First-principles data

amorphous InGaZnO₄, O atom (bonded to 2 Ga; to 1 In and 2 Ga without the defect; 1.56 Å from the defect) at interstitial H (charge -1; as a hydroxyl; nearest metals Ga at 2.4 Å, Ga at 2.5 Å, Ga at 2.7 Å, In at 2.8 Å and Ga at 2.9 Å) by HSE06 on r2SCAN geometries (remark: such values missed their lab check; a learned potential made the glass; it may ionize in a larger cell; metals trap two of the electrons, and in HSE06 such forms are almost never as stable as charge +1) → quadrupole coupling C_Q of ¹⁷O -3.83 MHz
a-SiO₂ surface, OH coverage 4.1 nm⁻², reaction O-SiHMe(OEt)* + H2O → O-SiHMe(OH)* + EtOH (co-reactant's ligand exchange; following O-H* + SiHMe(OEt)2 → O-SiHMe(OEt)* + EtOH; the grafted Si is bonded to one O of the surface), periodic surface cell, 1.45 nm² by ωB97M-V//r2SCAN+rVV10 (remark: r2SCAN+rVV10 missed its lab check on barriers; one patch of a glass that a learned potential made) → activation barrier (from the adsorbed state) 1.06 eV, transition-state energy (relative to the separated reactants) 0.62 eV, reverse barrier (from the adsorbed products) 0.77 eV